Simulation summary

amorphous SiO₂ with 4.1 OH per 100 Å² of surface, reaction MoF6 → MoF5* + F* at a full inhibitor layer of (dimethylamino)trimethylsilane (bound by SiMe3(NMe2) + H* → SiC3H9* + C2H7N; 2.8 per nm²), less one molecule per cell,, 1.45 nm² supercell, gas pressure 10 Pa by transition-state theory on optB88-vdW//r2SCAN+rVV10 (remark: not checked against measurements; an unconfirmed saddle; one patch of a glass that a learned potential made; the slab has a lower form; with estimated vibrations) -> base-10 logarithm of the unimolecular rate constant from the adsorbed state in s⁻¹ at 400 °C 6.3